a test of r2SCAN+rVV10's magnetic order (no splitting calculated) gives VS (P6$_3$/mmc) a mean altermagnetic spin-splitting energy calculated with the HSE06 hybrid functional of 0.000 eV.
a test of r2SCAN+U's magnetic order (no splitting calculated) gives TlMnZrF$_7$ (Cmcm) a mean altermagnetic spin-splitting energy calculated with the HSE06 hybrid functional of 0.000 eV.
a test of r2SCAN's magnetic order (no splitting calculated) gives pyrite-type NiSe2 (Pa-3) a mean altermagnetic spin-splitting energy calculated with the HSE06 hybrid functional of 0.000 eV.
a test of r2SCAN+U's magnetic order (no splitting calculated) gives CsCr$_2$F$_6$ (P$\bar{1}$) a mean altermagnetic spin-splitting energy calculated with the HSE06 hybrid functional of 0.000 eV.
a study of an altermagnet's splitting in HSE06 (with r2SCAN's k-mesh correction) gives Mn2VS3 (P63/mcm) (remark: from a coarse k-mesh) a mean altermagnetic spin-splitting energy calculated with the HSE06 hybrid functional of 0.036 eV.
a study of an altermagnet's splitting in HSE06 (with r2SCAN+U's k-mesh correction) predicts that MnFe$_2$F$_6$ (P4$_2$/mnm) (remark: from a coarse k-mesh) has a mean altermagnetic spin-splitting energy calculated with the HSE06 hybrid functional of 0.016 eV.
a test of r2SCAN's magnetic order (no splitting calculated) gives Mn2TlAsTe (P4/mmm) a mean altermagnetic spin-splitting energy calculated with the HSE06 hybrid functional of 0.000 eV.
a study of an altermagnet's splitting in HSE06 (with r2SCAN's k-mesh correction) gives TcOF2 (Cc) (remark: from a coarse k-mesh) a mean altermagnetic spin-splitting energy calculated with the HSE06 hybrid functional of 0.026 eV.